First-principles data

At the r2SCAN+rVV10 level, Ac6MnGe2S14 (P3) shows a calculated E<sub>g</sub> (direct) of 2.07 eV and a calculated E<sub>g</sub>^SOC of 1.96 eV.
At the HSE level, monoclinic Br<sub>2</sub>PtSe<sub>2</sub> (C2/m) shows a calculated E<sub>g</sub> (direct) of 1.49 eV, a calculated E<sub>g</sub>^SOC of 1.38 eV and a calculated smallest same-k valence-to-conduction gap with SOC of 1.48 eV.
According to HSE, monoclinic ordered K<sub>1.5</sub>Na<sub>0.5</sub>F<sub>3</sub> (C2/c) has a calculated E<sub>g</sub> (direct) of 2.78 eV.
At the HSE level, monoclinic AsBi<sub>3</sub>Ca<sub>6</sub> (P2<sub>1</sub>/c) shows a calculated E<sub>g</sub> (direct) of 1.02 eV, a calculated E<sub>g</sub>^SOC of 0.71 eV and a calculated smallest same-k valence-to-conduction gap with SOC of 0.71 eV.